DFT results

Formula, Space group, Method, r2SCAN+U frequency of the lowest zone-center optical mode (imaginary reported as negative) [cm⁻¹], Highest Γ-point phonon frequency without LO-TO splitting (r2SCAN+U) [cm⁻¹], "min ω_ph(q) over cell-doubling q (r2SCAN+U, < 0 if imaginary) [cm⁻¹]", "Imaginary soft-mode frequency from r2SCAN with a Hubbard U correction (most negative value, 0 if none) [cm⁻¹]", Maximum phonon frequency ω_max calculated with r²SCAN+U [cm⁻¹], Average phonon frequency (r2SCAN+U) [cm⁻¹]
WNiYO6, "Pna21, no. 33", "r²SCAN+U, harmonic", 79, 857, 48, 0, 864, 378
barium cuprate, "P42/mmc, no. 131", "r²SCAN+U, harmonic", 90, 505, 50, 0, 549, 249
Cu(NO3)2, P21/c, "harmonic phonons (r²SCAN+U+rVV10, with PBEsol+U's Born charges)", 56, 1637, 21, 0, 1663, 550
CoTeO3, R-3, "harmonic phonons (r²SCAN+U+rVV10, with PBEsol+U's Born charges)", 110, 752, 32, 0, 757, 331